DFT results

At the LC-ωPBE level, a Si dangling bond (backed by three Si, a centre of the Pb family) near the interface of SiO₂ on a Si(001) substrate (0.9 Å into the Si from interface 1, total charge 0, reaction: Si• + H2 → Si-H + H) (remark: one path at one site in one model; the released atom ends up bonded, not free; the products have a lower arrangement; the same calculation in HSE06 missed its lab check) shows an energy of the final state relative to the neutral dangling bond alone and H2 in the gas of 0.19 eV.